Simulation summary

tetragonal Ca2Zr2N5 (space group P4/mmm, No. 123), with the lattice vectors of Ba2Zr2N5
functional: LDA (VWN)
DOS near E_F (about ±0.2 eV): 0.599 states/eV per atom

trigonal Ir2Cu3Al3 (space group P3m1, No. 156), +1.5% biaxial strain parallel to (0001)
functional: DFT (PBEsol)
DOS near E_F (about ±0.2 eV): 0.311 states/eV per atom
E(ε) − E(0): 6.134 meV atom⁻¹

GdPdSn (space group P-62m), on the lattice of GdPdAl
functional: DFT (PBEsol)
DOS near E_F (about ±0.2 eV): 0.340 states/eV per atom
spin polarization P close to the Fermi level: 6.58 %
Hill shear modulus: 62.85 GPa
E_VRH: 165.7 GPa
C11: 234.7 GPa
C12: 104.7 GPa

tetragonal ReNi4Pd2Zn (space group P-4m2, No. 115)
functional: LAK
DOS near E_F (about ±0.2 eV): 0.737 states/eV per atom

tetragonal Ti4CoZn3 (space group P4/mmm, No. 123)
functional: r2SCAN+rVV10
DOS near E_F (about ±0.2 eV): 0.679 states/eV per atom

orthorhombic ZrNb2Ti3Ge2Si (space group Amm2, No. 38)
functional: DFT-LDA
DOS near E_F (about ±0.2 eV): 0.367 states/eV per atom

Ta4CrC4 (space group I4/m)
functional: DFT (PBEsol)
DOS near E_F (about ±0.2 eV): 0.315 states/eV per atom

LaLuMn2Al6 (space group Fm-3m)
functional: DFT (PBEsol)
DOS near E_F (about ±0.2 eV): 0.374 states/eV per atom
Hill shear modulus: 47.49 GPa
E_VRH: 121.8 GPa
C11: 244.6 GPa
C12: 17.33 GPa
C44: 24.02 GPa

PdLi8 (space group I4/mmm)
functional: HSEsol
DOS near E_F (about ±0.2 eV): 0.314 states/eV per atom

cubic KPbTa2O6 (space group Fm-3m, No. 225), uniaxial strain ∥ [110]: +2%, transverse dimensions constant
functional: r2SCAN meta-GGA
DOS near E_F (about ±0.2 eV): 0.246 states/eV per atom
E(ε) − E(0): 4.841 meV atom⁻¹
uniaxial stress (+ tensile, − compressive): 6.217 GPa

monoclinic ZrV2SeS5 (space group Cm, No. 8)
functional: DFT-LDA
DOS near E_F (about ±0.2 eV): 0.605 states/eV per atom
spin polarization P close to the Fermi level: 51.27 %
largest on-site spin moment: 0.840 μB

hexagonal ZrAl2 (space group P6_222, No. 180), with the lattice vectors of ZrSi2
functional: r2SCAN+SOC
DOS near E_F (about ±0.2 eV): 1.173 states/eV per atom

trigonal TiPt2SSe5 (space group P3m1, No. 156), +3% biaxial strain parallel to (0001)
functional: rev-vdW-DF2
DOS near E_F (about ±0.2 eV): 0.312 states/eV per atom
E(ε) − E(0): 17.02 meV atom⁻¹
average of the two in-plane principal stresses (tension taken as positive): 4.353 GPa

trigonal VWIn (space group P3m1, No. 156), with the lattice vectors of VWAl
functional: MS-PBEl
DOS near E_F (about ±0.2 eV): 0.248 states/eV per atom
⟨v_F⟩: 5.243 10⁵ m/s

tetragonal Ta2Ir (space group I4/mmm, No. 139)
functional: MS0
DOS near E_F (about ±0.2 eV): 0.879 states/eV per atom
⟨v_F⟩: 4.079 10⁵ m/s

Ba2SrAlO (space group P4/mmm)
functional: WC
DOS near E_F (about ±0.2 eV): 0.750 states/eV per atom

cubic ZrCo5 (space group F-43m, No. 216)
functional: DFT (PBEsol)
DOS near E_F (about ±0.2 eV): 1.263 states/eV per atom
spin polarization P close to the Fermi level: -71.27 %
Hill shear modulus: 82.35 GPa
E_VRH: 218.3 GPa
C11: 304.2 GPa
C12: 160.7 GPa

Ca2Ni2GaSn3 (space group Cm), at 0.5 GPa
functional: DFT (PBEsol)
DOS near E_F (about ±0.2 eV): 0.360 states/eV per atom

Fe3GaAl2 (space group P4/mmm)
functional: WC
remark: doubtful
DOS near E_F (about ±0.2 eV): 1.068 states/eV per atom
spin polarization P close to the Fermi level: -74.18 %

trigonal Mn6CN2 (space group P-31m, No. 162), external pressure of 10 GPa
functional: rev-vdW-DF2+SOC
DOS near E_F (about ±0.2 eV): 0.989 states/eV per atom
largest on-site spin moment: 1.614 μB
magnitude of the largest atomic orbital magnetic moment: 0.008 μB

WMo5N3 (space group P3m1), +2% biaxial strain in the (0001) plane
functional: DFT (PBEsol)
DOS near E_F (about ±0.2 eV): 0.605 states/eV per atom
E(ε) − E(0): 15.38 meV atom⁻¹
average of the two in-plane principal stresses (tension taken as positive): 9.420 GPa

Y2Pt3Pd3 (space group Pmmm)
functional: rMS-RPBEl
DOS near E_F (about ±0.2 eV): 0.735 states/eV per atom

trigonal ZrTaSe2Te2 (space group P-3m1, No. 164), external pressure of 0.5 GPa
functional: HSE06+D3(BJ)
DOS near E_F (about ±0.2 eV): 0.374 states/eV per atom

monoclinic La3Ru2Ga3 (space group C2/m, No. 12)
functional: DFT (PBEsol)
DOS near E_F (about ±0.2 eV): 0.617 states/eV per atom
Hill shear modulus: 32.55 GPa
E_VRH: 84.95 GPa
Poisson's ratio (Hill): 0.305
v_L (polycrystal): 3.899 km s⁻¹
isotropic aggregate V_S: 2.066 km s⁻¹

tetragonal CoPd7 (space group I4/mmm, No. 139)
functional: r2SCAN meta-GGA
DOS near E_F (about ±0.2 eV): 1.069 states/eV per atom
spin polarization P close to the Fermi level: -44.73 %
largest on-site spin moment: 2.304 μB

tetragonal V5Ru4Co (space group P4/mmm, No. 123), -2.25% biaxial strain parallel to (001)
functional: DFT (PBEsol)
DOS near E_F (about ±0.2 eV): 1.428 states/eV per atom
spin polarization P close to the Fermi level: 5.72 %
largest on-site spin moment: 1.259 μB
E(ε) − E(0): 11.13 meV atom⁻¹
average of the two in-plane principal stresses (tension taken as positive): -4.677 GPa

La3In4Ge2 (space group C2/m), +3% biaxial strain in the (001) plane, other dimensions held
functional: HSE06 hybrid DFT
DOS near E_F (about ±0.2 eV): 0.334 states/eV per atom
E(ε) − E(0): 23.26 meV atom⁻¹
average of the two in-plane principal stresses (tension taken as positive): 4.095 GPa

tetragonal FeCo4In5 (space group P4/mmm, No. 123), +0.8% uniaxial deformation along [110]
functional: DFT (PBEsol)
DOS near E_F (about ±0.2 eV): 0.840 states/eV per atom
spin polarization P close to the Fermi level: -14.62 %
largest on-site spin moment: 2.239 μB
E(ε) − E(0): 0.368 meV atom⁻¹
uniaxial stress (+ tensile, − compressive): 1.087 GPa

Sc2Ti2Ir3 (space group R-3m)
functional: r2SCAN meta-GGA
DOS near E_F (about ±0.2 eV): 0.365 states/eV per atom

orthorhombic Ti2AuAg (space group Pmma, No. 51)
functional: SCAN+rVV10
DOS near E_F (about ±0.2 eV): 0.532 states/eV per atom

tetragonal Ba2ScN4 (space group I4/mmm, No. 139)
functional: r2SCAN meta-GGA
DOS near E_F (about ±0.2 eV): 1.018 states/eV per atom

tetragonal Nb3Au4 (space group I4/mmm, No. 139)
functional: DFT (PBEsol)
DOS near E_F (about ±0.2 eV): 0.743 states/eV per atom